Computed values

According to r2SCAN molecular dynamics, the recoil ejection of F from the surface of hydroxylated monoclinic HfO2(-111), with 2.3 terminal OH and 2.3 bridging OH per nm², then modified (added HF: 0.8 per nm²) (kick along the outward normal to the F atom, which has 1 F-Hf bond to the surface and lies 0.16 Å below the highest atom, 1.31 nm² cell at 0 K, one trajectory after a recoil of 8.036 eV) has an upward displacement of the F atom at 6.12 fs of 0.54 Å, an upward displacement of the F atom at 12.89 fs of 1.07 Å, an upward displacement of the F atom at 19.12 fs of 1.52 Å, an upward displacement of the F atom at 27.3 fs of 2.05 Å, an upward displacement of the F atom at 36.16 fs of 2.59 Å and an upward displacement of the F atom at 43.66 fs of 3.01 Å.